First-principles data

r²SCAN gives HgS<sub>3</sub>Se<sub>3</sub>Zn<sub>5</sub> (space group P3m1, no. 156) a lowest optical phonon at the zone centre (negative if imaginary) of 23.84 cm⁻¹.